Computed values

With DFT-LDA, we obtain for a sheet of Bi2Sb2Se5S (remark: doubtful: it includes the strain energy of another functional's geometry) an energy of mixing from BiSbS3 and BiSbSe3 as such sheets of -1.766 meV/atom.